First-principles data

| Compound | Space group | System | Theory | Remark | ε(+1/0) − E_VBM,bulk at the core [eV] |
|---|---|---|---|---|---|
| SiC | F-43m | N on C's site at the perfect screw dislocation, Burgers vector 1/2⟨110⟩, line along ⟨110⟩, core structure: glide set, reconstructed with a double period, one defect per 12.3 Å of line | r2SCAN | not checked against measurements | 0.81 |